Calculated properties

Compound & Method & Remark & Result \\
\hline
film of amorphous Tb$_{2}$O$_{3}$ on GaN & r2SCAN with hybrid band edges & a learned potential made the glass; 4f levels left out & VBO (GaN relative to Tb$_{2}$O$_{3}$) 1.09 eV \\
largely disordered Sc3W on amorphous Al2O3 with 4.5 O/nm² between them & r2SCAN with HSE06 band edges & a learned potential made the glass; doubtful & Schottky barrier height for holes 5.352 eV \\
film of amorphous Al$_{0.6}$Zr$_{0.4}$O$_{1.7}$ on 4H-SiC & r2SCAN with hybrid band edges & a learned potential made the glass & VBO (4H-SiC relative to Al$_{0.6}$Zr$_{0.4}$O$_{1.7}$) 2.34 eV \\
film of amorphous Hf$_{0.9}$Ca$_{0.1}$O$_{1.9}$ on 4H-SiC & r2SCAN with hybrid band edges & a learned potential made the glass & VBO (4H-SiC relative to Hf$_{0.9}$Ca$_{0.1}$O$_{1.9}$) 2.07 eV \\
tetragonal NbIr(100)/tetragonal BiOF(001) interface & r2SCAN+rVV10 with HSE06 band edges & this method failed a lab check: a barrier's change between two metals on one substrate & Schottky barrier height for holes 1.92 eV \\
amorphous Al0.7Ga0.3O1.29N0.14 on 4H-SiC & r2SCAN with hybrid band edges & a learned potential made the glass & VBO (4H-SiC relative to Al$_{0.7}$Ga$_{0.3}$O$_{1.29}$N$_{0.14}$) 2.309 eV \\
HfTe$_{2}$/BiOCl monolayer junction & r2SCAN+rVV10 with HSE06 band edges & this method failed a lab check: a barrier's change between two contacts, against spectra & Schottky barrier height for holes 3.34 eV \\
Cd3In on amorphous ZrO2 & r2SCAN with HSE06 band edges & a learned potential made the glass; doubtful & Schottky barrier height for holes 3.996 eV \\
amorphous ZrO$_{2}$ with a crystalline ScTa overlayer, interfacial oxygen 4.5 nm⁻² & r2SCAN with HSE06 band edges & a learned potential made the glass; doubtful & Schottky barrier height for holes 4.319 eV \\
amorphous Al$_{2}$O$_{3}$ with a Tl$_{3}$Ni overlayer & r2SCAN with HSE06 band edges & a learned potential made the glass; doubtful & Schottky barrier height for holes 4.50 eV \\
amorphous Al$_{2}$O$_{3}$ with a TaZn overlayer & r2SCAN with HSE06 band edges & a learned potential made the glass; doubtful & Schottky barrier height for holes 4.414 eV \\
amorphous HfSiO$_{4}$ with a PbTa overlayer & r2SCAN with HSE06 band edges & a learned potential made the glass; doubtful & Schottky barrier height for holes 4.377 eV \\
amorphous HfO$_{2}$ with a crystalline Nb$_{3}$TaC$_{4}$ overlayer, interfacial oxygen 2 nm⁻² & r2SCAN with HSE06 band edges & a learned potential made the glass; doubtful & Schottky barrier height for holes 2.935 eV \\
amorphous HfO$_{2}$ with a MoNb overlayer & r2SCAN with HSE06 band edges & a learned potential made the glass; doubtful & Schottky barrier height for holes 4.061 eV \\
film of amorphous Si$_{0.9}$Al$_{0.1}$O$_{1.95}$ on GaN & r2SCAN with hybrid band edges & a learned potential made the glass & VBO (GaN relative to Si$_{0.9}$Al$_{0.1}$O$_{1.95}$) 1.799 eV \\
largely disordered Y3Pd on amorphous ZrO2 with 7 O/nm² between them & r2SCAN with HSE06 band edges & a learned potential made the glass; doubtful & Schottky barrier height for holes 4.444 eV \\